First-principles data

CsKZrCl6 (space group P-31c, trigonal) was studied in r²SCAN+rVV10, where its Vzz(Cl) equals 5.98 ×10²¹ V/m², its electric field gradient asymmetry η at the chlorine nucleus equals 0.10, its Cl quadrupolar coupling constant CQ (absolute value) equals 11.8 MHz and its highest Cl NQR frequency equals 5.92 MHz. NaLiGe2Cl6 (space group R3, rhombohedral) was studied in r²SCAN+rVV10, where its Vzz(Na) equals 0.073 ×10²¹ V/m², its electric field gradient asymmetry η at the sodium nucleus equals 0.00, its Na quadrupolar coupling constant CQ (absolute value) equals 0.184 MHz, its highest Na NQR frequency equals 0.092 MHz, its Vzz(Li) equals 0.043 ×10²¹ V/m² and its electric field gradient asymmetry η at the lithium nucleus equals 0.00. Sr2Au3Ga4Al (space group P-4m2, tetragonal) was studied in r²SCAN, where its Vzz(Sr) equals 2.94 ×10²¹ V/m², its electric field gradient asymmetry η at the strontium nucleus equals 0.12, its Sr quadrupolar coupling constant CQ (absolute value) equals 21.7 MHz, its highest Sr NQR frequency equals 3.61 MHz, its Vzz(Al) equals -1.72 ×10²¹ V/m² and its electric field gradient asymmetry η at the aluminum nucleus equals 0.00. Within r²SCAN+rVV10, AgBiTeSe (space group P63mc, hexagonal) is found to have a Vzz(Ag) of -4.54 ×10²¹ V/m², an electric field gradient asymmetry η at the silver nucleus of 0.00, a Vzz(Bi) of -4.19 ×10²¹ V/m², an electric field gradient asymmetry η at the bismuth nucleus of 0.00, a Bi quadrupolar coupling constant CQ (absolute value) of 42.8 MHz and a highest Bi NQR frequency of 7.13 MHz. Within r²SCAN, Sm2CoGa8 (space group P4/mmm, tetragonal) is found to have a Vzz(Co) of -1.30 ×10²¹ V/m², an electric field gradient asymmetry η at the cobalt nucleus of 0.00, a Co quadrupolar coupling constant CQ (absolute value) of 13.2 MHz and a highest Co NQR frequency of 2.83 MHz. In2Sn (space group R-3m, rhombohedral) was studied in r²SCAN, where its Vzz(In) equals -4.04 ×10²¹ V/m², its electric field gradient asymmetry η at the indium nucleus equals 0.01, its In quadrupolar coupling constant CQ (absolute value) equals 75.5 MHz, its highest In NQR frequency equals 12.6 MHz, its Vzz(Sn) equals -12.3 ×10²¹ V/m² and its electric field gradient asymmetry η at the tin nucleus equals 0.00. Within r²SCAN+rVV10, C12H11NO7 (space group P-1) is found to have a Vzz(N) of -2.58 ×10²¹ V/m², an electric field gradient asymmetry η at the nitrogen nucleus of 0.03, a N quadrupolar coupling constant CQ (absolute value) of 1.27 MHz and a highest N NQR frequency of 0.964 MHz. Y2Ru3Si5 (space group P4/mnc, tetragonal) was studied in r²SCAN, where its Vzz(Y) equals 4.87 ×10²¹ V/m² and its electric field gradient asymmetry η at the yttrium nucleus equals 0.38. Within r²SCAN, NiCu3 (space group Cmmm, orthorhombic) is found to have a Vzz(Ni) of -3.94 ×10²¹ V/m², an electric field gradient asymmetry η at the nickel nucleus of 0.27, a Ni quadrupolar coupling constant CQ (absolute value) of 15.4 MHz and a highest Ni NQR frequency of 7.82 MHz. Within r²SCAN, NbPd7Pt4 (space group P-1, triclinic) is found to have a Vzz(Nb) of -6.01 ×10²¹ V/m², an electric field gradient asymmetry η at the niobium nucleus of 0.87, a Nb quadrupolar coupling constant CQ (absolute value) of 46.5 MHz and a highest Nb NQR frequency of 7.24 MHz. Within r²SCAN+rVV10, La8SiTe4S3 (space group R-3m, rhombohedral) is found to have a Vzz(Si) of 0.23 ×10²¹ V/m², an electric field gradient asymmetry η at the silicon nucleus of 0.00, a Vzz(S) of -0.56 ×10²¹ V/m², an electric field gradient asymmetry η at the sulfur nucleus of 0.99, a S quadrupolar coupling constant CQ (absolute value) of 0.934 MHz and a highest S NQR frequency of 0.538 MHz. Within r²SCAN, InTa2F11 (space group Ibam, orthorhombic) is found to have a Vzz(In) of 1.79 ×10²¹ V/m², an electric field gradient asymmetry η at the indium nucleus of 0.98, an In quadrupolar coupling constant CQ (absolute value) of 33.3 MHz, a highest In NQR frequency of 5.10 MHz, a Vzz(Ta) of 47.1 ×10²¹ V/m² and an electric field gradient asymmetry η at the tantalum nucleus of 0.54. FeRh6Ga5 (space group Cmmm, orthorhombic) was studied in r²SCAN, where its Vzz(Fe) equals 0.67 ×10²¹ V/m² and its electric field gradient asymmetry η at the iron nucleus equals 0.79. RbNa2In3I6 (space group C2/m, monoclinic) was studied in r²SCAN+rVV10, where its Vzz(Rb) equals 2.94 ×10²¹ V/m², its electric field gradient asymmetry η at the rubidium nucleus equals 0.70, its Rb quadrupolar coupling constant CQ (absolute value) equals 9.49 MHz, its highest Rb NQR frequency equals 5.12 MHz, its Vzz(Na) equals -0.42 ×10²¹ V/m² and its electric field gradient asymmetry η at the sodium nucleus equals 0.18. Within r²SCAN+rVV10, C12H11BrO4S (space group P-1, triclinic) is found to have a Vzz(S) of -20.1 ×10²¹ V/m², an electric field gradient asymmetry η at the sulfur nucleus of 0.23, a S quadrupolar coupling constant CQ (absolute value) of 33.8 MHz, a highest S NQR frequency of 17.0 MHz, a Vzz(Br) of 73.1 ×10²¹ V/m² and an electric field gradient asymmetry η at the bromine nucleus of 0.08. Within r²SCAN, Fe4Co2SnSi (space group P-4m2) is found to have a Vzz(Co) of 0.88 ×10²¹ V/m², an electric field gradient asymmetry η at the cobalt nucleus of 0.34, a Co quadrupolar coupling constant CQ (absolute value) of 8.94 MHz, a highest Co NQR frequency of 1.89 MHz, a Vzz(Sn) of -0.27 ×10²¹ V/m² and an electric field gradient asymmetry η at the tin nucleus of 0.00. Within r²SCAN, TaNb4Cu4Si4 (space group I4/m, tetragonal) is found to have a Vzz(Si) of 0.73 ×10²¹ V/m² and an electric field gradient asymmetry η at the silicon nucleus of 0.58. HfTi2Pd (space group P4mm) was studied in r²SCAN, where its Vzz(Hf) equals 2.31 ×10²¹ V/m², its electric field gradient asymmetry η at the hafnium nucleus equals 0.00, its Hf quadrupolar coupling constant CQ (absolute value) equals 188 MHz, its highest Hf NQR frequency equals 40.4 MHz, its Vzz(Pd) equals -7.53 ×10²¹ V/m² and its electric field gradient asymmetry η at the palladium nucleus equals 0.00. MoPdPt14 (space group P4/mmm) was studied in r²SCAN, where its Vzz(Pd) equals 1.59 ×10²¹ V/m², its electric field gradient asymmetry η at the palladium nucleus equals 0.00, its Pd quadrupolar coupling constant CQ (absolute value) equals 25.4 MHz and its highest Pd NQR frequency equals 7.63 MHz. Within r²SCAN+rVV10, C12H28Cl2CuN4O10 (space group P-1, triclinic) is found to have a Vzz(Cu) of -0.56 ×10²¹ V/m², an electric field gradient asymmetry η at the copper nucleus of 0.91, a Cu quadrupolar coupling constant CQ (absolute value) of 3.00 MHz, a highest Cu NQR frequency of 1.70 MHz, a Vzz(Cl) of 0.52 ×10²¹ V/m² and an electric field gradient asymmetry η at the chlorine nucleus of 0.41. Y2InC (space group P63/mmc) was studied in r²SCAN, where its Vzz(Y) equals 1.40 ×10²¹ V/m², its electric field gradient asymmetry η at the yttrium nucleus equals 0.00, its Vzz(In) equals -33.5 ×10²¹ V/m², its electric field gradient asymmetry η at the indium nucleus equals 0.00, its In quadrupolar coupling constant CQ (absolute value) equals 625 MHz and its highest In NQR frequency equals 104 MHz. Within r²SCAN, Sr5Cu2 (space group C2/c, monoclinic) is found to have a Vzz(Cu) of -2.16 ×10²¹ V/m², an electric field gradient asymmetry η at the copper nucleus of 0.78, a Cu quadrupolar coupling constant CQ (absolute value) of 11.5 MHz and a highest Cu NQR frequency of 6.29 MHz. Sr3Pd4Bi2 (space group C2/m) was studied in r²SCAN+rVV10, where its Vzz(Bi) equals -28.7 ×10²¹ V/m², its electric field gradient asymmetry η at the bismuth nucleus equals 0.10, its Bi quadrupolar coupling constant CQ (absolute value) equals 292 MHz and its highest Bi NQR frequency equals 48.7 MHz. Within r²SCAN, MgNiSb (space group Pnma, orthorhombic) is found to have a Vzz(Mg) of 1.05 ×10²¹ V/m², an electric field gradient asymmetry η at the magnesium nucleus of 0.60, a Mg quadrupolar coupling constant CQ (absolute value) of 5.07 MHz, a highest Mg NQR frequency of 1.43 MHz, a Vzz(Ni) of 1.64 ×10²¹ V/m² and an electric field gradient asymmetry η at the nickel nucleus of 0.55. Within r²SCAN, NaMgBeF5 (space group C2/c, monoclinic) is found to have a Vzz(Na) of 1.64 ×10²¹ V/m², an electric field gradient asymmetry η at the sodium nucleus of 0.86, a Na quadrupolar coupling constant CQ (absolute value) of 4.12 MHz, a highest Na NQR frequency of 2.30 MHz, a Vzz(Mg) of -2.14 ×10²¹ V/m² and an electric field gradient asymmetry η at the magnesium nucleus of 0.14. C2H6ClCuSe (space group P21/c, monoclinic) was studied in r²SCAN+rVV10, where its Vzz(Cl) equals -7.78 ×10²¹ V/m², its electric field gradient asymmetry η at the chlorine nucleus equals 0.89, its Cl quadrupolar coupling constant CQ (absolute value) equals 15.4 MHz and its highest Cl NQR frequency equals 8.64 MHz. Within r²SCAN+rVV10, AgHg2PaI6 (space group P-3m1) is found to have a Vzz(Ag) of 1.55 ×10²¹ V/m², an electric field gradient asymmetry η at the silver nucleus of 0.00, a Vzz(Pa) of -0.73 ×10²¹ V/m², an electric field gradient asymmetry η at the protactinium nucleus of 0.00, a Vzz(I) of -15.7 ×10²¹ V/m² and an electric field gradient asymmetry η at the iodine nucleus of 0.77. AlSn4 (space group P2/c, monoclinic) was studied in r²SCAN, where its Vzz(Al) equals 1.07 ×10²¹ V/m², its electric field gradient asymmetry η at the aluminum nucleus equals 0.14, its Al quadrupolar coupling constant CQ (absolute value) equals 3.79 MHz and its highest Al NQR frequency equals 1.13 MHz. Within r²SCAN+U, Sr3Fe3NbSi2O14 (space group P321) is found to have a Vzz(Nb) of -5.14 ×10²¹ V/m², an electric field gradient asymmetry η at the niobium nucleus of 0.00, a Nb quadrupolar coupling constant CQ (absolute value) of 39.7 MHz, a highest Nb NQR frequency of 6.62 MHz, a Vzz(Si) of -2.78 ×10²¹ V/m² and an electric field gradient asymmetry η at the silicon nucleus of 0.01. Within r²SCAN+rVV10, PbIn2Br2Cl2 (space group C2/m) is found to have a Vzz(Pb) of 6.94 ×10²¹ V/m², an electric field gradient asymmetry η at the lead nucleus of 0.67, a Vzz(In) of -3.47 ×10²¹ V/m², an electric field gradient asymmetry η at the indium nucleus of 0.97, an In quadrupolar coupling constant CQ (absolute value) of 64.8 MHz and a highest In NQR frequency of 9.93 MHz. Within r²SCAN, K2FeP2S6 (space group P21/c, monoclinic) is found to have a Vzz(K) of -1.04 ×10²¹ V/m², an electric field gradient asymmetry η at the potassium nucleus of 0.42, a K quadrupolar coupling constant CQ (absolute value) of 1.51 MHz, a highest K NQR frequency of 0.776 MHz, a Vzz(Fe) of 15.2 ×10²¹ V/m² and an electric field gradient asymmetry η at the iron nucleus of 0.66. Ti2PdZn (space group I4/mmm, tetragonal) was studied in r²SCAN, where its Vzz(Ti) equals 1.35 ×10²¹ V/m², its electric field gradient asymmetry η at the titanium nucleus equals 0.00, its Ti quadrupolar coupling constant CQ (absolute value) equals 8.08 MHz, its highest Ti NQR frequency equals 1.73 MHz, its Vzz(Pd) equals -7.62 ×10²¹ V/m² and its electric field gradient asymmetry η at the palladium nucleus equals 0.00.